ωB97M-V/SMD//B3LYP-D4 with 12 explicit outer waters and a learned potential's vibrations gives the transformation of the singlet [TiCl(OH)₄(H₂O)]⁻ octahedron into the singlet [TiCl(OH)₄]⁻ trigonal bipyramid with water as solvent (balanced by liquid water) (remark: not checked against measurements; unsure by about 10 kJ/mol) a ΔG°(25 °C) of 23.0 kJ/mol.

PBE0-D3(BJ)/SMD//B3LYP-D4 with no outer waters gives the aqueous conversion of [Ag(NH3)(H2O)3]⁺ (roughly tetrahedral, singlet) to [Ag(NH3)(H2O)2]⁺ (T-shaped, singlet) (balanced by liquid water) (remark: not checked against measurements) a ΔG°(25 °C) of -10.6 kJ/mol.

ωB97M-V/SMD//B3LYP-D4 with 12 explicit outer waters and a learned potential's vibrations gives the aqueous conversion of [Fe(C2H8NO)2(OH)2(H2O)2]³⁺ (octahedral, sextet, ligand bound by 2 alcohol OH, protonated at amine N ×2 and coordinated alcohol O ×2) to [Fe(C2H7NO)(C2H8NO)(OH)(H2O)3]³⁺ (octahedral, sextet, ligand bound by 1 alcohol O and 1 alcohol OH, protonated at amine N ×2 and coordinated alcohol O) (balanced by liquid water; ligand, in any protonation state: ethanolamine) (remark: not checked against measurements; unsure by about 10 kJ/mol) a ΔG°(25 °C) of 2.0 kJ/mol.

LC-ωPBE-D3(BJ)/SMD//B3LYP-D4 with no outer waters gives the aqueous conversion of [Co(C4H3O6)(H2O)3]⁻ (octahedral, quartet, ligand bound by 1 alcohol O, 1 alcohol OH and 1 carboxyl O, protonated at coordinated alcohol O) to [Co(C4H4O6)(OH)(H2O)4]⁻ (octahedral, quartet, ligand bound by 1 carboxyl O, protonated at alcohol O ×2) (balanced by liquid water; ligand, in any protonation state: L-tartrate) (remark: not checked against measurements) a ΔG°(25 °C) of 30.7 kJ/mol.

r2SCAN-D4/SMD//B3LYP-D4 with no outer waters predicts that the aqueous conversion of [TiF4(H2O)2]⁻ (octahedral, doublet) to [TiF4(H2O)]⁻ (trigonal bipyramidal, doublet) (balanced by liquid water) (remark: not checked against measurements) has a ΔG°(25 °C) of 12.0 kJ/mol.

ωB97M-V/SMD//B3LYP-D4 with 12 explicit outer waters and a learned potential's vibrations gives the aqueous conversion of [Ce(NH2O)(H2O)6]²⁺ (dodecahedral, doublet, ligand bound by 1 O on N and 1 amine N) to [Ce(NH2O)(H2O)7]²⁺ (capped square antiprismatic, doublet, ligand bound by 1 O on N and 1 amine N) (balanced by liquid water; ligand, in any protonation state: hydroxylamine) (remark: not checked against measurements; unsure by about 10 kJ/mol) a ΔG°(25 °C) of 3.0 kJ/mol.

PBE0-D3(BJ)/SMD//B3LYP-D4 with no outer waters predicts that the aqueous conversion of [Ce(HPO4)(H2O)8]⁺ (tricapped trigonal prismatic, doublet, ligand bound by 1 phosphoryl O, protonated at phosphoryl O) to [Ce(HPO4)(H2O)6]⁺ (capped trigonal prismatic, doublet, ligand bound by 1 phosphoryl O, protonated at phosphoryl O) (balanced by liquid water; ligand, in any protonation state: phosphate) (remark: not checked against measurements) has a ΔG°(25 °C) of 1.3 kJ/mol.

LC-ωPBE-D3(BJ)/SMD//B3LYP-D4 with no outer waters gives the aqueous conversion of [Co(NH2OH)(H2O)5]²⁺ (octahedral, quartet, ligand bound by 1 O on N, protonated at amine N) to [Co(NH2OH)(H2O)5]²⁺ (octahedral, quartet, ligand bound by 1 amine N, protonated at O on N) (ligand, in any protonation state: hydroxylamine) (remark: not checked against measurements) a ΔG°(25 °C) of -6.2 kJ/mol.

ωB97M-V/SMD//B3LYP-D4 with no outer waters predicts that the aqueous conversion of [In(C3H2O4)(OH)(H2O)3] (octahedral, singlet, ligand bound by 2 carboxyl O) to [In(C3H2O4)(OH)(H2O)4] (octahedral, singlet, ligand bound by 1 carboxyl O) (balanced by liquid water; ligand, in any protonation state: malonate) (remark: not checked against measurements) has a ΔG°(25 °C) of 29.8 kJ/mol.

PBE0-D3(BJ)/SMD//B3LYP-D4 with no outer waters predicts that the aqueous conversion of [TiO(C2H4NO2)(OH)2(H2O)]⁻ (distorted octahedral, singlet, ligand bound by 1 amine N and 1 carboxyl O) to [TiO(C2H4NO2)(OH)2]⁻ (square pyramidal, singlet, ligand bound by 1 amine N and 1 carboxyl O) (balanced by liquid water; ligand, in any protonation state: glycinate) (remark: not checked against measurements) has a ΔG°(25 °C) of -10.6 kJ/mol.

PBE0-D3(BJ)/SMD//B3LYP-D4 with no outer waters gives the aqueous conversion of [CrO2F2] (tetrahedral, singlet) to [CrO2F2(H2O)2] (octahedral, singlet) (balanced by liquid water) (remark: not checked against measurements) a ΔG°(25 °C) of 22.4 kJ/mol.

r2SCAN-D4/SMD//B3LYP-D4 with no outer waters gives the aqueous conversion of [La(NH2OH)(H2O)7]³⁺ (dodecahedral, singlet, ligand bound by 1 O on N, protonated at amine N) to [La(NH2OH)(H2O)7]³⁺ (square antiprismatic, singlet, ligand bound by 1 amine N, protonated at O on N) (ligand, in any protonation state: hydroxylamine) (remark: not checked against measurements) a ΔG°(25 °C) of 13.9 kJ/mol.

ωB97M-V/SMD//B3LYP-D4 with 12 explicit outer waters and a learned potential's vibrations predicts that the aqueous conversion of [Ca(C2O4)(H2O)6] (square antiprismatic, singlet, ligand bound by 2 carboxyl O) to [Ca(C2O4)(H2O)5] (capped trigonal prismatic, singlet, ligand bound by 2 carboxyl O) (balanced by liquid water; ligand, in any protonation state: oxalate) (remark: not checked against measurements; unsure by about 10 kJ/mol) has a ΔG°(25 °C) of 15.0 kJ/mol.

ωB97M-V/SMD//B3LYP-D4 with no outer waters predicts that the aqueous conversion of [Mg(C2O4)(H2O)4] (octahedral, singlet, ligand bound by 2 carboxyl O) to [Mg(C2O4)(H2O)5] (octahedral, singlet, ligand bound by 1 carboxyl O) (balanced by liquid water; ligand, in any protonation state: oxalate) (remark: not checked against measurements) has a ΔG°(25 °C) of 33.0 kJ/mol.

ωB97M-V/SMD//B3LYP-D4 with no outer waters gives the aqueous conversion of [Cu(C2H3N)(H2O)3]⁺ (distorted tetrahedral, singlet, ligand bound by 1 N) to [Cu(C2H3N)(H2O)2]⁺ (trigonal planar, singlet, ligand bound by 1 N) (balanced by liquid water; ligand, in any protonation state: acetonitrile) (remark: not checked against measurements) a ΔG°(25 °C) of -5.8 kJ/mol.

r2SCAN-D4/SMD//B3LYP-D4 with no outer waters predicts that the aqueous conversion of [In(C2H7NO)2(H2O)2]³⁺ (distorted octahedral, singlet, ligand bound by 2 alcohol OH and 2 amine N, protonated at coordinated alcohol O ×2) to [In(C2H7NO)(C2H8NO)(OH)(H2O)3]³⁺ (octahedral, singlet, ligand bound by 1 alcohol OH and 1 amine N, protonated at alcohol O, amine N and coordinated alcohol O) (balanced by liquid water; ligand, in any protonation state: ethanolamine) (remark: not checked against measurements) has a ΔG°(25 °C) of 12.4 kJ/mol.